Simulation summary

| crystal | symmetry | system | method | result |
|---|---|---|---|---|
| HgZr(AsO$_{4}$)$_{2}$ | C2/m | - | DFT (r2SCAN) | bulk modulus 40 GPa |
| Pb$_{3}$SnTe$_{4}$ | R$\bar{3}$m | - | r2SCAN+rVV10 | net moment 0.00 μB/atom |
| MgZnO2 | Pna21 | - | DFT (r2SCAN) | density-of-states mass of the electrons 0.31 mₑ; electron mass in the lightest direction 0.32 mₑ; electron mass in the heaviest direction 0.32 mₑ; electrons' distance to the next band at their edge 4.19 eV; density-of-states mass of the holes 5.12 mₑ; hole mass in the lightest direction 3.41 mₑ |
| TlICl | I4/mmm | - | r2SCAN+rVV10 | theoretical band gap 1.77 eV |
| PbFCl-type BaHBr | - | - | DFT (r2SCAN) | net moment 0.00 μB/atom |
| scheelite HfGeO$_{4}$ | - | - | hybrid DFT (HSE06) | theoretical least direct gap 6.40 eV; density 8.46 g/cm³; energy above competing phases -17 meV/atom |
| Cd$_{3}$Si$_{8}$C$_{8}$ | P3m1 | wavelength: 450, thickness: 10 | r2SCAN, from the optical spectrum | plasma energy of the free electrons 2.92 eV |
| K$_{2}$TaO$_{2}$(PO$_{4}$) | Pnma | - | r2SCAN+rVV10 | density 4.27 g/cm³; energy above competing phases 33 meV/atom; cohesive energy 5.81 eV/atom |
| TiO(OH)$_{2}$ | Amm2 | - | r2SCAN+rVV10 | depth of the polar well 42.3 meV per atom; barrier to reversing the polarisation 42.3 meV per atom |
| Pa3Co4Ni2Ga5 | Immm | - | DFT (r2SCAN) | volume 15.2 Å³/atom |
| MgTi5Sb2O16 | Cmmm | - | hybrid DFT (HSE06) | theoretical band gap 3.48 eV |
| Ga$_{2}$S$_{3}$ | Imm2 | - | DFT (r2SCAN) | net moment 0.00 μB/atom |
| PbMgF6 | R-3 | - | r2SCAN, of the electrons alone, at long wavelengths | birefringence 0.007; refractive index 1.536 |
| CaGa$_{3}$ | Pm$\bar{3}$m | - | DFT (PBEsol) | net moment 0.00 μB/atom |
| LiAg$_{6}$In | Fm$\bar{3}$m | - | DFT (r2SCAN) | energy of formation -0.09 eV/atom |
| CaAlSiN$_{3}$ | Cm | - | DFT (r2SCAN) | energy above competing phases 30 meV/atom |